First-principles data

rhombohedral AgDyS2 in R-3m, No. 166 by LDA → D(E) averaged from about 0.2 eV below to about 0.2 eV above EF 3.629 states/eV per atom, mean carrier speed at the Fermi energy 0.192 10⁵ m/s, degree of spin polarisation around EF -99.81 %, largest on-site spin moment 4.749 μ_B
PtTe2 in P-3m1 by PBE+D3(BJ) → D(E) averaged from about 0.2 eV below to about 0.2 eV above EF 0.420 states/eV per atom
cubic LiMgIn2 in F-43m, No. 216, under 3 GPa by optB88-vdW → D(E) averaged from about 0.2 eV below to about 0.2 eV above EF 0.479 states/eV per atom, mean carrier speed at the Fermi energy 9.552 10⁵ m/s
MnCo in P-6m2, -3% uniaxial strain along [0001] by LDA → D(E) averaged from about 0.2 eV below to about 0.2 eV above EF 1.175 states/eV per atom, mean carrier speed at the Fermi energy 3.378 10⁵ m/s, energy relative to the unstrained structure 15.76 meV/atom, uniaxial normal stress (compression negative) -17.47 GPa
BeSnCTe in R3m by r2SCAN+rVV10 → D(E) averaged from about 0.2 eV below to about 0.2 eV above EF 0.542 states/eV per atom, mean carrier speed at the Fermi energy 7.342 10⁵ m/s
Mo2AlC MAX phase, under 3 GPa by r²SCAN → D(E) averaged from about 0.2 eV below to about 0.2 eV above EF 0.445 states/eV per atom
rhombohedral PtTe in R-3m, No. 166, +3% [1-100] uniaxial strain by r2SCAN+rVV10 → D(E) averaged from about 0.2 eV below to about 0.2 eV above EF 0.459 states/eV per atom, mean carrier speed at the Fermi energy 8.475 10⁵ m/s
cubic CaLi2 in Fd-3m, No. 227, under 1.5 GPa by AM05 → D(E) averaged from about 0.2 eV below to about 0.2 eV above EF 0.805 states/eV per atom
Ta2Nb3C2N3 in Amm2, +3.6% biaxial strain in the (001) plane by r²SCAN → D(E) averaged from about 0.2 eV below to about 0.2 eV above EF 0.511 states/eV per atom, energy relative to the unstrained structure 58.97 meV/atom, average in-plane stress (σxx + σyy)/2 (tensile > 0) 22.55 GPa
tetragonal Pd4Se in P-421c, No. 114, biaxial ε∥ = +0.5%, (001) plane by GGA-PBEsol → D(E) averaged from about 0.2 eV below to about 0.2 eV above EF 0.466 states/eV per atom, energy relative to the unstrained structure 0.295 meV/atom, average in-plane stress (σxx + σyy)/2 (tensile > 0) 0.751 GPa
PtFe3 in P4/mmm, on the lattice of MnFe3 by WC → D(E) averaged from about 0.2 eV below to about 0.2 eV above EF 1.272 states/eV per atom, mean carrier speed at the Fermi energy 2.474 10⁵ m/s, degree of spin polarisation around EF -12.58 %, largest on-site spin moment 2.075 μ_B [observed: unstrained PtFe3 (ordered fcc, Pm-3m): ordered moment 2.7 μB (for Fe)]
orthorhombic HfWRu2 in Pmmm, No. 47 by LAK → D(E) averaged from about 0.2 eV below to about 0.2 eV above EF 0.869 states/eV per atom, mean carrier speed at the Fermi energy 4.256 10⁵ m/s
tetragonal Co2ZrSi2 in I4/mmm, No. 139, biaxial ε∥ = -1%, (001) plane by GGA-PBE → D(E) averaged from about 0.2 eV below to about 0.2 eV above EF 0.489 states/eV per atom, energy relative to the unstrained structure 3.008 meV/atom, average in-plane stress (σxx + σyy)/2 (tensile > 0) -3.583 GPa
Nb2W5 in C2/m, -0.5% biaxial strain in the (010) plane by GGA-PBE → D(E) averaged from about 0.2 eV below to about 0.2 eV above EF 0.422 states/eV per atom, energy relative to the unstrained structure 1.131 meV/atom, average in-plane stress (σxx + σyy)/2 (tensile > 0) -2.229 GPa
trigonal NiAuIn in P3m1, No. 156 by GGA-PBE → D(E) averaged from about 0.2 eV below to about 0.2 eV above EF 0.512 states/eV per atom
RuNi6Al in P4/mmm by revPBE → D(E) averaged from about 0.2 eV below to about 0.2 eV above EF 1.031 states/eV per atom, degree of spin polarisation around EF -24.32 %, largest on-site spin moment 1.241 μ_B
trigonal Zr2TiS6 in P-3m1, No. 164 by GGA-PBEsol → D(E) averaged from about 0.2 eV below to about 0.2 eV above EF 0.366 states/eV per atom
hexagonal CdSnSeTe in P-6m2, No. 187 by LDA → D(E) averaged from about 0.2 eV below to about 0.2 eV above EF 0.290 states/eV per atom
In6GaSb in P-6m2 by r2SCAN+SOC → D(E) averaged from about 0.2 eV below to about 0.2 eV above EF 0.507 states/eV per atom
monoclinic NiAuSn6Bi2 in C2, No. 5, biaxial ε∥ = -0.75%, (010) plane by rev-vdW-DF2 → D(E) averaged from about 0.2 eV below to about 0.2 eV above EF 0.448 states/eV per atom
NbCr in R-3m by revPBE → D(E) averaged from about 0.2 eV below to about 0.2 eV above EF 1.132 states/eV per atom, mean carrier speed at the Fermi energy 4.310 10⁵ m/s
ZrTiCu2 in Amm2, -1.6% biaxial strain in the (100) plane by optB86b-vdW → D(E) averaged from about 0.2 eV below to about 0.2 eV above EF 1.242 states/eV per atom, mean carrier speed at the Fermi energy 1.795 10⁵ m/s
monoclinic Co3Sn3Si in Cm, No. 8, +2% biaxial strain in (001), no Poisson relaxation by LDA → D(E) averaged from about 0.2 eV below to about 0.2 eV above EF 0.617 states/eV per atom, energy relative to the unstrained structure 11.34 meV/atom, average in-plane stress (σxx + σyy)/2 (tensile > 0) 5.331 GPa
SiGe in P63/mmc by r²SCAN → D(E) averaged from about 0.2 eV below to about 0.2 eV above EF 0.337 states/eV per atom, relative total energy (Imm2 phase taken as zero) 457.5 meV/atom